Relaxed structures from a DFT study of C on Si's site near the interface of SiO2 on 4H-SiC(11-20)

They can include metastable forms and reference structures, such as a clean host or a free molecule. Learned potentials proposed many of the starting structures, and made any amorphous part.

A periodic cell (C161H8O114Si211, charge -1, net moment 1 μB), relaxed in HSE06:
494
Lattice="10.6618 10.0772 0 -10.6618 10.0772 0 0.455 0.5969 26.1351" pbc="T T T"
C -2.557 12.188 0.543
C 8.105 12.19 0.544
C -4.246 9.517 0.624
C 6.416 9.519 0.619
Si -7.86 10.225 0.635
Si 2.799 10.225 0.631
C -7.833 12.148 0.598
C 2.827 12.149 0.595
Si 4.572 5.187 0.737
C -6.111 7.071 0.669
C 4.549 7.075 0.662
Si -4.319 7.618 0.677
Si 6.342 7.619 0.672
Si -2.544 10.284 0.732
Si 8.118 10.285 0.731
Si 4.572 15.26 0.735
Si 1.026 2.632 0.78
C 0.936 4.528 0.793
C -4.325 4.593 0.838
Si -0.738 5.349 0.806
C -0.611 7.218 0.753
C -9.583 9.511 0.76
C 1.077 9.51 0.758
Si 1.025 12.71 0.777
Si -4.33 12.801 0.785
Si 6.332 12.801 0.785
C 0.935 14.606 0.789
C -4.325 14.671 0.834
Si -0.74 15.428 0.8
C -0.611 17.296 0.752
Si 1.174 7.667 0.902
Si 1.174 17.745 0.905
Si -1.64 12.803 2.148
Si 0.128 0.169 2.234
Si -1.639 2.726 2.151
C -3.389 7.106 2.232
C 7.272 7.106 2.227
Si -1.613 7.769 2.246
C -6.987 9.613 2.205
C 3.674 9.614 2.2
C -1.646 9.655 2.241
C 9.016 9.657 2.24
Si -5.212 10.222 2.172
Si 0.127 10.245 2.232
Si 5.449 10.223 2.167
Si -6.963 12.741 2.197
Si 3.698 12.741 2.194
Si -1.614 17.847 2.242
C 0.121 2.053 2.271
C 3.686 4.548 2.253
C -1.633 4.617 2.284
Si -3.409 5.222 2.325
Si 1.913 5.158 2.301
Si -6.941 7.709 2.26
Si 3.72 7.71 2.254
C -5.2 12.11 2.268
C 0.121 12.13 2.268
C 5.462 12.111 2.268
C 3.686 14.625 2.251
C -1.633 14.695 2.278
Si 1.913 15.236 2.297
Si -3.411 15.3 2.32
C 1.985 7.029 2.382
C 1.986 17.106 2.382
C -4.304 9.614 3.732
C 6.358 9.615 3.727
C -7.867 12.134 3.748
C 2.795 12.134 3.744
C -2.528 12.163 3.725
C 8.135 12.164 3.728
Si 1.014 2.678 3.804
C -4.31 4.57 3.824
C 1.019 4.559 3.828
Si -0.748 5.211 3.819
Si 4.58 5.197 3.791
C -6.046 7.097 3.781
C -0.743 7.113 3.791
C 4.615 7.097 3.776
Si -4.28 7.73 3.775
Si 1.038 7.717 3.831
Si 6.381 7.731 3.768
C -9.632 9.608 3.77
C 1.029 9.607 3.767
Si -7.86 10.242 3.757
Si 2.802 10.242 3.753
Si -2.534 10.271 3.768
Si 8.128 10.271 3.767
Si -4.31 12.757 3.79
Si 1.014 12.755 3.799
Si 6.353 12.758 3.791
C -4.312 14.647 3.819
C 1.019 14.637 3.823
Si -0.748 15.289 3.811
Si 4.581 15.275 3.79
C -0.742 17.191 3.786
Si 1.039 17.795 3.831
Si 0.135 0.168 5.314
C 0.13 2.058 5.332
Si -1.643 2.692 5.3
C -1.64 4.579 5.339
C 3.689 4.572 5.323
Si -3.415 5.207 5.346
Si 1.916 5.202 5.348
C -3.404 7.104 5.316
C 7.258 7.104 5.305
Si -6.958 7.723 5.314
Si -1.635 7.733 5.323
Si 3.702 7.723 5.31
C -6.971 9.612 5.298
C -1.646 9.624 5.303
C 3.691 9.612 5.291
C 9.016 9.625 5.301
Si -5.196 10.243 5.292
Si 0.134 10.244 5.311
Si 5.466 10.244 5.286
C -5.198 12.135 5.319
C 0.129 12.134 5.326
C 5.466 12.137 5.32
Si -6.976 12.759 5.301
Si -1.643 12.77 5.294
Si 3.687 12.76 5.296
C -1.641 14.657 5.328
C 3.692 14.65 5.321
Si -3.417 15.285 5.338
Si 1.918 15.28 5.341
Si -1.634 17.811 5.317
C 1.925 7.097 5.351
C 1.928 17.175 5.35
C -6.071 7.102 6.845
C 4.589 7.101 6.838
Si 6.363 7.729 6.837
C -4.308 9.616 6.835
C 1.022 9.616 6.847
C 6.354 9.617 6.826
Si -7.861 10.246 6.844
Si -2.533 10.25 6.842
Si 2.8 10.245 6.836
Si 8.13 10.251 6.842
C -7.864 12.14 6.84
C -2.535 12.143 6.832
C 2.798 12.139 6.832
C 8.129 12.144 6.84
C -0.741 17.184 6.846
Si 1.021 2.687 6.871
C -4.303 4.577 6.872
C 1.027 4.575 6.878
Si -0.747 5.209 6.869
Si 4.582 5.206 6.86
C -0.744 7.106 6.855
Si -4.299 7.728 6.85
Si 1.032 7.727 6.872
C -9.637 9.617 6.851
Si -4.311 12.764 6.856
Si 1.021 12.764 6.862
Si 6.352 12.764 6.861
C -4.306 14.653 6.862
C 1.028 14.652 6.866
Si -0.746 15.288 6.855
Si 4.585 15.284 6.859
Si 1.034 17.806 6.87
C 0.132 2.068 8.411
Si -1.645 2.69 8.39
C -1.635 4.579 8.397
C 3.695 4.576 8.395
Si -3.411 5.208 8.406
Si 1.921 5.208 8.412
C -3.409 7.105 8.385
C 1.922 7.104 8.397
C 7.257 7.106 8.36
Si -6.962 7.727 8.38
Si -1.635 7.729 8.39
Si 3.698 7.725 8.373
C -6.974 9.617 8.381
C -1.647 9.618 8.376
C 3.686 9.614 8.369
C 9.019 9.621 8.374
Si -5.2 10.249 8.383
Si 0.13 10.25 8.388
Si 5.462 10.247 8.373
C -5.201 12.142 8.391
C 0.129 12.143 8.398
C 5.462 12.142 8.394
Si -6.977 12.765 8.385
Si -1.646 12.769 8.377
Si 3.685 12.763 8.376
C -1.635 14.657 8.373
C 3.697 14.653 8.389
Si -3.41 15.289 8.388
Si 1.924 15.286 8.397
C 1.927 17.182 8.394
Si -1.632 17.809 8.38
Si 0.133 20.328 8.394
C -4.3 4.574 9.938
Si -0.739 5.209 9.931
Si 4.597 5.208 9.932
C -6.067 7.101 9.902
C -0.74 7.104 9.919
C 4.595 7.1 9.888
Si -4.296 7.732 9.922
Si 1.032 7.73 9.931
Si 6.37 7.731 9.894
C -9.642 9.626 9.93
C -4.317 9.624 9.924
C 1.013 9.622 9.923
C 6.348 9.62 9.901
Si -7.865 10.25 9.926
Si 2.792 10.243 9.912
Si 8.125 10.247 9.913
Si -2.54 10.251 9.913
C -7.866 12.143 9.918
C -2.54 12.143 9.907
C 2.791 12.136 9.898
C 8.124 12.142 9.923
Si -4.312 12.775 9.931
Si 1.018 12.77 9.943
Si 6.346 12.759 9.946
C -4.294 14.657 9.919
C 1.039 14.657 9.925
Si -0.734 15.289 9.898
Si 4.589 15.282 9.93
C -0.729 17.184 9.902
Si 1.039 17.811 9.928
Si 1.021 2.692 9.961
C 1.042 4.579 9.953
C -3.389 7.107 11.449
C 7.287 7.106 11.392
Si -6.952 7.722 11.433
Si 3.703 7.715 11.418
C -1.658 9.624 11.443
C 3.676 9.603 11.44
C 9.015 9.623 11.439
Si -1.653 12.773 11.44
Si 3.671 12.753 11.436
C -1.615 14.654 11.408
Si -3.378 15.301 11.445
Si -1.609 17.813 11.441
C 0.12 2.082 11.518
Si -1.656 2.686 11.467
C -1.63 4.577 11.456
C 3.735 4.575 11.483
Si -3.41 5.202 11.476
Si 1.95 5.215 11.493
C 1.926 7.109 11.455
Si -1.618 7.737 11.456
C -6.98 9.618 11.465
Si 5.445 10.233 11.452
Si -5.215 10.275 11.467
Si 0.119 10.265 11.464
C 5.446 12.131 11.484
C -5.204 12.176 11.479
C 0.115 12.161 11.496
Si -6.981 12.774 11.454
C 3.7 14.638 11.457
Si 1.936 15.291 11.461
C 1.939 17.187 11.451
Si 0.124 20.337 11.474
C -6.013 7.038 12.905
C 4.641 7.052 12.88
Si 6.394 7.691 12.929
C -7.904 12.133 12.948
C 2.732 12.11 12.907
Si -0.716 15.316 12.918
Si -0.713 5.233 12.966
Si 4.655 5.191 13.042
C -0.72 7.116 12.991
Si -4.285 7.753 12.963
Si 1.056 7.758 13
C 0.991 9.635 12.995
C 6.317 9.588 12.959
C -4.365 9.652 13.002
Si -2.583 10.236 12.974
Si 2.769 10.233 12.979
Si 8.074 10.206 12.972
Si -7.892 10.253 13.007
C -2.576 12.124 12.961
C 8.085 12.11 12.988
Si -4.304 12.816 13.031
Si 1.017 12.812 13.049
C 6.369 14.63 13.028
C 1.081 14.703 13.013
Si 4.589 15.228 13.014
C -0.695 17.191 12.971
Si 1.075 17.823 13.002
C 1.001 19.702 13.01
Si 1.024 2.723 13.078
C 1.08 4.624 13.051
Si 6.324 12.729 13.057
C -4.159 14.721 13.075
C -3.14 15.445 13.993
C -3.369 16.923 14.348
Si -1.692 2.726 14.435
Si -6.8 7.703 14.398
Si 3.82 7.69 14.371
C 8.949 9.512 14.449
Si 3.584 12.623 14.441
Si -1.735 12.858 14.405
C -1.795 14.756 14.355
C -1.632 4.611 14.471
Si -3.387 5.301 14.499
C -3.407 7.167 14.508
C 2.032 7.23 14.509
Si -1.645 7.708 14.518
C 3.705 9.527 14.464
C -6.937 9.555 14.503
C -1.682 9.565 14.451
Si 0.018 10.249 14.49
Si 10.662 10.19 14.506
Si -7.056 12.743 14.466
C 2.081 17.285 14.526
Si -1.7 17.729 14.479
C 0.045 2.022 14.592
C 3.729 4.555 14.594
Si 1.993 5.355 14.59
Si 5.498 10.062 14.617
Si -5.203 10.287 14.609
C 5.373 12.039 14.597
C -5.252 12.224 14.582
C 0.028 12.163 14.567
C 3.709 14.548 14.588
Si 1.959 15.397 14.573
H -2.176 9.946 15.351
H 8.434 9.863 15.35
H 2.864 12.136 15.632
O 4.585 7.215 15.72
O -5.907 7.288 15.735
O 6.24 9.08 15.673
H -7.723 12.225 15.679
O -4.964 13.038 15.747
O 0.827 15.133 15.709
O 0.959 5.064 15.815
O -0.969 6.925 15.839
O -7.62 9.488 15.797
O -4.455 9.491 15.843
O 0.544 9.501 15.843
O 3.031 9.513 15.762
Si -0.783 15.414 15.832
O -1.015 17.023 15.831
O -4.247 5.001 15.854
Si -0.645 5.318 15.899
Si 1.769 8.441 15.937
O -2.217 12.415 15.925
O 5.475 12.746 15.871
Si 1.772 18.485 15.95
O 0.543 19.531 15.856
O 0.323 2.419 15.98
Si 6.251 7.223 15.972
Si -4.376 7.844 15.973
O 8.446 12.424 15.958
O 0.321 12.517 15.964
Si 4.981 14.33 15.98
Si -5.673 14.539 16.032
O -4.49 15.578 16.236
Si -0.983 2.812 16.931
Si -0.998 12.899 16.901
O -1.131 14.513 17.143
O -1.058 4.431 17.204
O 1.641 7.663 17.339
O 1.659 17.686 17.34
O 4.151 4.398 17.427
O -3.762 7.516 17.444
O 6.995 7.457 17.444
O 4.349 14.653 17.421
O -0.992 2.088 18.338
O -0.972 12.189 18.317
Si 1.7 7.816 18.938
Si -3.549 8.146 18.93
Si 7.16 8.12 18.882
Si 1.719 17.844 18.94
O -2.098 8.874 18.997
O 8.597 8.893 18.99
Si -6.187 14.266 18.975
Si 4.539 14.326 18.98
O 5.836 9.041 19.122
O -7.358 7.98 19.22
O 3.28 8.018 19.241
O -4.855 9.088 19.167
O 0.595 8.939 19.346
O 3.977 12.867 19.29
O -6.524 12.748 19.355
O 6.102 14.365 19.357
O -4.632 14.463 19.365
O 0.621 18.961 19.359
O 3.688 10.415 19.615
O -7.111 10.354 19.724
O 1.346 6.5 19.823
Si 4.399 9.01 19.838
O 1.391 16.52 19.823
Si -1.352 2.109 19.906
O 3.593 5.168 19.887
Si -6.303 8.996 19.881
Si -1.371 12.23 19.876
O 3.738 15.368 19.89
Si -0.858 9.235 19.997
Si -0.834 19.281 20.001
O -2.918 12.6 20.079
O -3.53 7.095 20.152
O 7.194 7.133 20.167
O 7.758 12.515 20.16
O 1.741 2.125 20.268
Si -7.366 11.798 20.309
Si 3.291 11.8 20.253
O 1.701 12.048 20.278
O 9.721 10.744 20.448
O -1.033 10.769 20.428
Si -3.833 13.811 20.612
Si 6.869 13.761 20.645
O -0.526 3.207 20.744
O -0.503 13.284 20.734
Si 2.389 5.715 20.793
Si 2.459 15.761 20.784
Si 0.955 3.038 21.338
O -2.938 4.873 21.309
Si 0.976 13.048 21.314
O -2.959 14.965 21.31
O -0.938 8.455 21.402
O -6.073 8.611 21.43
O 4.591 8.662 21.407
O 1.74 14.464 21.402
O -0.933 18.502 21.407
O 1.605 4.5 21.498
Si -3.504 6.352 21.586
Si -3.499 16.455 21.581
O -4.847 13.305 21.745
O 3.734 11.843 21.804
O 5.815 13.315 21.763
O -6.947 11.837 21.865
O 3.013 6.632 21.978
O 3.013 16.659 22.018
O -5.007 6.34 22.199
O 5.647 6.378 22.167
Si -6.265 7.338 22.401
Si 4.395 7.382 22.37
O -2.55 7.011 22.71
Si -5.647 12.292 22.686
Si 5.006 12.281 22.675
O -2.556 17.085 22.737
O 0.999 2.318 22.8
Si -1.676 8.361 22.825
O 1.001 12.386 22.802
Si -1.675 18.432 22.827
O -4.745 11.014 23.019
O 5.914 11.009 23.015
O -2.675 9.575 23.165
O 7.997 9.582 23.159
O -6.279 7.868 23.924
O 4.373 7.89 23.903
Si 7.203 10.742 23.948
O -0.538 8.275 23.98
Si -3.46 10.742 23.953
O -2.565 12.096 23.966
O 8.091 12.101 23.964
O 4.53 12.977 24.042
O -0.534 18.354 23.983
O -0.615 3.775 24.087
O -6.103 12.999 24.053
O -0.616 13.852 24.081
Si 0.863 3.134 24.184
Si 0.86 13.211 24.18
O 2.233 4.01 24.368
O 2.226 14.094 24.363
O -3.062 4.554 24.467
O -3.064 14.628 24.466
Si -2.009 3.301 24.78
Si -2.009 13.378 24.778
Si 3.649 3.661 25.142
Si 3.642 13.736 25.136
Si -6.706 8.338 25.394
Si 3.954 8.342 25.382
Si -0.362 8.97 25.421
O -4.177 10.474 25.41
O 6.486 10.473 25.405
Si -0.359 19.051 25.421
Si -2.89 5.785 25.534
O -3.214 7.404 25.486
O 7.447 7.405 25.484
O -6.791 9.975 25.5
O 3.868 9.979 25.495
O -1.514 10.102 25.55
O 9.151 10.107 25.548
Si -2.892 15.863 25.528
O 4.317 5.09 25.558
O 0.963 9.946 25.552
O 0.769 12.524 25.647
O 4.324 15.159 25.552
O 0.967 20.024 25.553
O 0.769 2.446 25.651
O -1.284 5.644 25.709
O 2.469 7.738 25.72
O -1.284 15.723 25.703
O 2.469 17.814 25.724
H -4.645 12.963 25.754
H 6.017 12.964 25.752
H 1.916 5.523 26.058
H 1.914 15.601 26.054

A periodic cell (C161H8O114Si211, charge -2), relaxed in HSE06:
494
Lattice="10.6618 10.0772 0 -10.6618 10.0772 0 0.455 0.5969 26.1351" pbc="T T T"
C -2.557 12.189 0.543
C 8.105 12.19 0.543
C -4.246 9.517 0.626
C 6.416 9.518 0.619
Si -7.86 10.225 0.636
Si 2.799 10.225 0.632
C -7.832 12.149 0.598
C 2.826 12.149 0.594
Si 4.572 5.187 0.739
C -6.112 7.072 0.668
C 4.549 7.075 0.661
Si -4.319 7.618 0.679
Si 6.342 7.619 0.673
Si -2.545 10.284 0.734
Si 8.118 10.285 0.731
Si 4.572 15.26 0.736
Si 1.027 2.633 0.781
C 0.936 4.529 0.793
C -4.324 4.593 0.838
Si -0.738 5.35 0.807
C -0.611 7.218 0.753
C -9.583 9.511 0.76
C 1.077 9.511 0.757
Si 1.024 12.71 0.778
Si -4.33 12.801 0.788
Si 6.332 12.801 0.786
C 0.935 14.606 0.789
C -4.326 14.671 0.835
Si -0.74 15.428 0.802
C -0.612 17.297 0.751
Si 1.175 7.667 0.902
Si 1.173 17.745 0.906
Si 0.128 0.169 2.235
Si -1.639 2.726 2.153
C -3.389 7.105 2.232
C 7.272 7.106 2.227
Si -1.613 7.769 2.247
C -6.987 9.613 2.205
C 3.674 9.614 2.199
C -1.646 9.655 2.241
C 9.017 9.657 2.239
Si -5.212 10.223 2.175
Si 0.127 10.245 2.233
Si 5.449 10.222 2.168
Si -6.963 12.741 2.2
Si 3.698 12.741 2.195
Si -1.641 12.803 2.151
Si -1.614 17.847 2.244
C 0.122 2.053 2.271
C 3.686 4.549 2.253
C -1.632 4.618 2.284
Si -3.409 5.222 2.326
Si 1.914 5.159 2.303
Si -6.941 7.709 2.261
Si 3.72 7.71 2.256
C -5.2 12.11 2.27
C 0.12 12.129 2.267
C 5.462 12.111 2.267
C 3.686 14.625 2.25
C -1.634 14.695 2.278
Si 1.913 15.236 2.299
Si -3.411 15.3 2.324
C 1.985 7.029 2.381
C 1.986 17.106 2.382
C -4.304 9.614 3.733
C 6.358 9.615 3.725
C -7.867 12.134 3.749
C 2.794 12.134 3.743
C -2.528 12.163 3.725
C 8.135 12.164 3.727
Si 1.015 2.678 3.806
C -4.31 4.571 3.823
C 1.02 4.559 3.828
Si -0.747 5.211 3.82
Si 4.58 5.197 3.795
C -6.046 7.098 3.78
C -0.743 7.113 3.79
C 4.615 7.097 3.776
Si -4.279 7.731 3.777
Si 1.039 7.717 3.833
Si 6.382 7.73 3.77
C -9.632 9.608 3.77
C 1.029 9.607 3.767
Si -7.859 10.243 3.76
Si 2.802 10.242 3.755
Si -2.534 10.271 3.77
Si 8.128 10.271 3.768
Si -4.31 12.758 3.795
Si 1.013 12.755 3.801
Si 6.353 12.757 3.792
C -4.311 14.647 3.82
C 1.019 14.637 3.822
Si -0.749 15.289 3.814
Si 4.581 15.275 3.792
C -0.743 17.191 3.785
Si 1.039 17.795 3.833
Si 0.135 0.168 5.317
C 0.131 2.058 5.332
Si -1.642 2.692 5.301
C -1.639 4.58 5.338
C 3.691 4.573 5.325
Si -3.414 5.208 5.347
C -3.404 7.104 5.315
C 7.258 7.104 5.304
Si -6.958 7.724 5.316
Si -1.634 7.733 5.325
Si 3.703 7.722 5.314
C -6.971 9.613 5.298
C -1.647 9.624 5.303
C 3.69 9.612 5.29
C 9.016 9.625 5.3
Si -5.196 10.245 5.296
Si 0.134 10.244 5.314
Si 5.465 10.243 5.288
C -5.197 12.136 5.321
C 0.129 12.134 5.325
C 5.465 12.137 5.317
Si -6.975 12.76 5.305
Si -1.644 12.77 5.298
Si 3.687 12.76 5.298
C -1.641 14.657 5.327
C 3.692 14.65 5.319
Si -3.417 15.284 5.346
Si 1.918 15.279 5.343
C 1.928 17.176 5.349
Si -1.635 17.81 5.32
Si 1.918 5.202 5.351
C 1.926 7.097 5.351
C -6.071 7.102 6.843
C 4.589 7.1 6.838
Si 6.364 7.726 6.842
C -4.308 9.617 6.836
C 1.022 9.615 6.847
C 6.353 9.617 6.823
Si -7.86 10.247 6.847
Si 2.8 10.244 6.839
Si 8.129 10.25 6.844
Si -2.533 10.252 6.846
C -7.863 12.14 6.841
C -2.535 12.143 6.832
C 2.797 12.139 6.83
C 8.129 12.144 6.838
C -0.741 17.184 6.844
Si 1.022 2.687 6.874
C -4.302 4.577 6.869
C 1.028 4.575 6.878
Si -0.745 5.209 6.871
Si 4.586 5.204 6.868
C -0.744 7.105 6.854
Si -4.299 7.729 6.852
Si 1.033 7.726 6.875
C -9.637 9.617 6.85
Si -4.312 12.768 6.866
Si 1.019 12.764 6.865
Si 6.352 12.764 6.861
C -4.303 14.655 6.867
C 1.028 14.652 6.864
Si -0.749 15.287 6.859
Si 4.585 15.284 6.859
Si 1.033 17.805 6.872
C 0.131 2.067 8.409
Si -1.645 2.69 8.391
C -1.635 4.579 8.394
C 3.699 4.578 8.401
Si -3.411 5.209 8.405
Si 1.927 5.207 8.416
C -3.409 7.104 8.383
C 1.921 7.103 8.396
C 7.257 7.107 8.359
Si -6.963 7.728 8.381
Si -1.635 7.73 8.392
Si 3.699 7.723 8.378
C -6.973 9.617 8.381
C -1.647 9.617 8.376
C 3.686 9.614 8.368
C 9.019 9.62 8.372
Si 5.461 10.248 8.373
Si -5.198 10.254 8.388
Si 0.129 10.25 8.391
C -5.198 12.145 8.398
C 0.128 12.143 8.397
C 5.46 12.143 8.389
Si -6.972 12.769 8.39
Si -1.648 12.772 8.384
Si 3.684 12.764 8.377
C -1.635 14.657 8.37
C 3.698 14.653 8.385
Si -3.414 15.286 8.418
Si 1.924 15.286 8.399
C 1.928 17.182 8.392
Si -1.634 17.805 8.384
Si 0.132 20.328 8.396
C -4.299 4.575 9.934
Si -0.739 5.208 9.93
Si 4.624 5.204 9.946
C -6.067 7.099 9.899
C -0.74 7.103 9.918
C 4.594 7.101 9.888
Si -4.297 7.731 9.921
Si 1.033 7.729 9.933
Si 6.37 7.729 9.897
C -9.642 9.625 9.928
C -4.317 9.62 9.923
C 1.012 9.62 9.922
C 6.346 9.624 9.896
Si -7.867 10.25 9.927
Si 2.792 10.242 9.913
Si 8.123 10.246 9.913
Si -2.542 10.253 9.915
C -7.868 12.142 9.916
C -2.543 12.138 9.907
C 2.789 12.135 9.896
C 8.122 12.143 9.919
Si -4.307 12.802 9.946
Si 1.016 12.77 9.947
Si 6.344 12.76 9.944
C 1.043 14.656 9.92
Si -0.737 15.281 9.901
Si 4.588 15.281 9.929
C -0.73 17.181 9.901
Si 1.035 17.808 9.929
Si 1.021 2.692 9.961
C 1.039 4.579 9.951
C -4.271 14.674 9.952
C -3.389 7.104 11.447
C 7.282 7.13 11.388
Si -6.956 7.719 11.431
Si 3.707 7.71 11.422
C -1.659 9.622 11.443
C 3.675 9.601 11.439
C 9.015 9.627 11.435
Si 5.443 10.237 11.448
Si -1.653 12.771 11.44
Si 3.668 12.753 11.435
C -1.591 14.627 11.391
C 1.94 17.186 11.446
Si -1.615 17.812 11.445
C 0.119 2.082 11.515
Si -1.657 2.686 11.465
C -1.631 4.576 11.453
C 3.726 4.573 11.481
Si -3.411 5.201 11.474
Si 1.951 5.212 11.492
C 1.925 7.107 11.454
Si -1.619 7.738 11.456
C -6.981 9.614 11.462
Si -5.217 10.275 11.466
Si 0.12 10.263 11.467
C 5.443 12.135 11.477
C -5.209 12.167 11.479
C 0.117 12.153 11.496
Si -6.98 12.774 11.455
C 3.701 14.638 11.451
Si 1.932 15.289 11.463
Si 0.123 20.336 11.474
Si -3.315 15.338 11.609
C -6.015 7.033 12.9
C 4.643 7.046 12.88
Si 6.398 7.71 12.923
C -7.908 12.128 12.946
C 2.731 12.109 12.906
Si -0.76 15.315 12.917
Si -0.713 5.231 12.965
Si 4.651 5.175 13.044
C -0.72 7.114 12.991
Si -4.288 7.751 12.959
Si 1.059 7.754 13.001
C -4.368 9.646 13.001
C 0.992 9.63 12.996
C 6.31 9.604 12.954
Si -7.894 10.249 13.005
Si -2.587 10.239 12.975
Si 2.77 10.23 12.981
Si 8.072 10.206 12.97
C -2.583 12.122 12.961
C 8.083 12.112 12.984
Si -4.321 12.811 13.037
Si 1.013 12.821 13.048
C 6.367 14.629 13.024
C 1.08 14.708 13.006
Si 4.586 15.225 13.009
C -0.692 17.192 12.966
Si 1.069 17.819 12.998
C 1.001 19.701 13.008
Si 1.024 2.723 13.076
C 1.076 4.623 13.05
Si 6.321 12.727 13.054
C -4.225 14.673 13.084
C -3.04 15.512 13.751
C -3.363 16.933 14.316
Si -1.694 2.724 14.43
Si -6.806 7.694 14.394
Si 3.83 7.681 14.371
C 8.952 9.517 14.445
C -1.683 9.562 14.449
Si 3.582 12.623 14.436
Si -1.738 12.866 14.403
C -1.775 14.737 14.351
C -1.635 4.609 14.468
Si -3.389 5.298 14.493
C -3.409 7.163 14.503
C 2.035 7.225 14.51
Si -1.648 7.708 14.515
C -6.94 9.543 14.499
C 3.707 9.521 14.465
Si 0.017 10.249 14.488
Si 10.661 10.19 14.503
Si -7.062 12.732 14.468
C 2.077 17.281 14.521
Si -1.705 17.729 14.464
C 0.044 2.022 14.591
C 3.711 4.545 14.599
Si 1.99 5.348 14.595
Si 5.501 10.063 14.618
Si -5.209 10.276 14.61
C 5.371 12.04 14.594
C -5.263 12.196 14.588
C 0.027 12.159 14.565
C 3.707 14.548 14.585
Si 1.945 15.391 14.563
H -2.175 9.947 15.349
H 8.433 9.863 15.347
H 2.868 12.139 15.632
O 4.599 7.202 15.717
O -5.91 7.277 15.732
O 6.248 9.087 15.668
H -7.738 12.209 15.674
O 0.826 15.132 15.711
O 0.949 5.067 15.817
O -0.978 6.925 15.841
O -7.621 9.478 15.796
O -4.46 9.478 15.845
O 0.543 9.496 15.841
O 3.033 9.507 15.765
O -4.986 13.008 15.759
Si -0.795 15.402 15.814
O -1.021 17.017 15.818
O -4.247 5 15.851
Si -0.653 5.319 15.897
Si 6.274 7.183 15.938
Si 1.771 8.438 15.93
O -2.217 12.401 15.925
O 5.473 12.748 15.87
Si 1.767 18.478 15.94
O 0.544 19.532 15.855
O 0.318 2.422 15.98
Si -4.38 7.833 15.967
O 8.44 12.425 15.955
O 0.322 12.509 15.964
Si 4.978 14.331 15.971
Si -5.665 14.526 16.012
O -4.467 15.548 16.2
Si -0.99 2.815 16.924
Si -0.999 12.9 16.891
O -1.126 14.511 17.146
O -1.068 4.432 17.203
O 1.638 7.662 17.337
O 1.657 17.683 17.335
O 4.169 4.412 17.422
O 6.996 7.429 17.43
O -3.767 7.506 17.442
O 4.353 14.657 17.417
O -1.002 2.091 18.335
O -0.969 12.187 18.313
Si 1.697 7.82 18.933
Si -3.551 8.14 18.923
Si 7.163 8.099 18.86
Si 1.716 17.84 18.932
O -2.101 8.87 18.996
O 8.596 8.881 18.98
Si -6.178 14.277 18.967
Si 4.539 14.334 18.974
O 5.841 9.022 19.11
O -7.364 7.987 19.219
O 3.272 8.031 19.245
O -4.855 9.082 19.169
O 0.591 8.941 19.346
O 3.949 12.89 19.298
O -6.519 12.761 19.356
O 6.103 14.351 19.354
O -4.626 14.473 19.374
O 0.619 18.955 19.359
O 3.726 10.429 19.605
O -7.098 10.363 19.72
O 1.346 6.504 19.822
Si 4.408 9.01 19.829
O 1.395 16.516 19.821
Si -1.353 2.106 19.902
O 3.598 5.177 19.882
Si -6.305 8.997 19.878
Si -1.368 12.232 19.866
O 3.758 15.392 19.887
Si -0.862 9.237 19.994
Si -0.839 19.275 19.991
O -3.53 7.09 20.148
O -2.914 12.605 20.078
O 7.2 7.124 20.159
O 7.758 12.509 20.172
O 1.746 2.125 20.265
Si -7.359 11.805 20.304
Si 3.293 11.798 20.252
O 1.698 12.016 20.286
O 9.718 10.738 20.439
O -1.041 10.77 20.427
Si -3.827 13.815 20.614
Si 6.868 13.757 20.646
O -0.524 3.203 20.741
O -0.495 13.281 20.729
Si 2.393 5.72 20.786
Si 2.468 15.759 20.776
Si 0.958 3.039 21.333
O -2.942 4.871 21.31
Si 0.982 13.039 21.308
O -2.954 14.964 21.319
O -0.94 8.458 21.401
O -6.082 8.611 21.429
O 4.597 8.664 21.401
O 1.762 14.447 21.381
O -0.936 18.503 21.402
O 1.609 4.502 21.489
Si -3.506 6.352 21.583
Si -3.498 16.456 21.576
O -4.84 13.305 21.749
O 3.734 11.84 21.805
O 5.811 13.317 21.765
O -6.944 11.842 21.862
O 3.014 6.635 21.975
O 3.011 16.653 22.02
O -5.007 6.344 22.199
O 5.648 6.381 22.163
Si -6.269 7.338 22.4
Si 4.397 7.386 22.364
O -2.549 7.011 22.707
Si -5.645 12.294 22.686
Si 5.004 12.28 22.676
O -2.56 17.091 22.735
O 1.002 2.323 22.797
Si -1.677 8.363 22.823
O 1.002 12.389 22.802
Si -1.676 18.435 22.824
O -4.747 11.014 23.023
O 5.914 11.011 23.015
O -2.678 9.575 23.166
O 7.999 9.586 23.156
O -6.283 7.868 23.922
O 4.372 7.894 23.899
Si 7.204 10.745 23.947
O -0.539 8.277 23.98
Si -3.46 10.743 23.956
O -2.565 12.097 23.967
O 8.092 12.104 23.963
O 4.527 12.976 24.042
O -0.535 18.357 23.98
O -0.614 3.776 24.087
O -6.103 13.001 24.053
O -0.617 13.852 24.081
Si 0.865 3.137 24.183
Si 0.86 13.213 24.179
O 2.235 4.013 24.366
O 2.226 14.097 24.362
O -3.06 4.556 24.466
O -3.065 14.629 24.467
Si -2.008 3.302 24.782
Si -2.01 13.379 24.78
Si 3.65 3.662 25.143
Si 3.641 13.736 25.137
Si -6.707 8.338 25.395
Si 3.954 8.342 25.381
Si -0.363 8.971 25.422
O -4.177 10.474 25.412
O 6.487 10.474 25.403
Si -0.36 19.051 25.42
Si -2.89 5.786 25.536
O -3.214 7.404 25.486
O 7.447 7.405 25.484
O -6.792 9.975 25.5
O 3.868 9.979 25.494
O -1.516 10.103 25.55
O 9.151 10.108 25.547
Si -2.892 15.863 25.531
O 0.772 2.448 25.648
O 4.318 5.091 25.558
O 0.962 9.948 25.55
O 0.769 12.525 25.646
O 4.324 15.159 25.552
O 0.966 20.026 25.553
O -1.283 5.645 25.709
O 2.468 7.74 25.718
O -1.284 15.722 25.703
O 2.468 17.815 25.723
H -4.645 12.962 25.756
H 6.017 12.967 25.751
H 1.916 5.526 26.058
H 1.913 15.602 26.053
